Simulation summary

With PBEsol+SOC, we obtain for AgTa3 (Cmmm) (at 8 GPa) an electronic DOS in a window of about ±0.2 eV centered on the Fermi energy of 0.775 states/eV per atom and a mean carrier speed at the Fermi energy of 4.088 10⁵ m/s. With DFT-LDA, we obtain for C40 TaSi2 (P6422) an electronic DOS in a window of about ±0.2 eV centered on the Fermi energy of 0.357 states/eV per atom. With GGA-PBEsol, we obtain for FeCo5Ge2 (I4/mmm) an electronic DOS in a window of about ±0.2 eV centered on the Fermi energy of 1.104 states/eV per atom, a degree of spin polarisation around EF of -56.64 % and a maximum spin magnetic moment on a single atom of 2.725 Bohr magnetons. Calculations on Au5NiAs (P4/mmm) with LDA (VWN) yield an electronic DOS in a window of about ±0.2 eV centered on the Fermi energy of 0.582 states/eV per atom. With GGA-PBEsol, we obtain for URhGa5 (P4/mmm) an electronic DOS in a window of about ±0.2 eV centered on the Fermi energy of 0.627 states/eV per atom. Calculations on TaCu3Al (Cmcm) with GGA-PBEsol yield an electronic DOS in a window of about ±0.2 eV centered on the Fermi energy of 0.372 states/eV per atom, a G_Hill of 57.77 GPa, an isotropic Young's modulus in the Voigt–Reuss–Hill (VRH) scheme of 156.1 GPa, a Poisson's ratio (Hill) of 0.351, a longitudinal wave velocity of the polycrystalline aggregate of 5.014 km s⁻¹ and a transverse wave speed cT in a polycrystalline solid of 2.403 km s⁻¹. Calculations on InNiCoSb (Pmn21) with TM yield an electronic DOS in a window of about ±0.2 eV centered on the Fermi energy of 0.637 states/eV per atom. With GGA-PBEsol, we obtain for YB6 (Pm-3m) (+2% (110) biaxial strain) an electronic DOS in a window of about ±0.2 eV centered on the Fermi energy of 0.124 states/eV per atom, a strain-induced change in total energy of 7.019 meV/atom and a direction-averaged in-plane stress σip (positive for tension) of 5.773 GPa. Calculations on Ga3Ge2 (R-3m) (on the lattice of Ga3Sn2) with HSE yield an electronic DOS in a window of about ±0.2 eV centered on the Fermi energy of 0.416 states/eV per atom. With TM, we obtain for SnTaZrS6 (Cm) (-0.5% (001) biaxial strain) an electronic DOS in a window of about ±0.2 eV centered on the Fermi energy of 0.252 states/eV per atom. Calculations on RhCoCl6 (R-3) (at 6 GPa) with rMS-RPBEl yield an electronic DOS in a window of about ±0.2 eV centered on the Fermi energy of 0.819 states/eV per atom, a degree of spin polarisation around EF of 32.02 % and a maximum spin magnetic moment on a single atom of 2.305 Bohr magnetons. Calculations on Co2Pt (Cm) with GGA-PBEsol yield an electronic DOS in a window of about ±0.2 eV centered on the Fermi energy of 0.848 states/eV per atom, a degree of spin polarisation around EF of -64.01 % and a maximum spin magnetic moment on a single atom of 1.855 Bohr magnetons.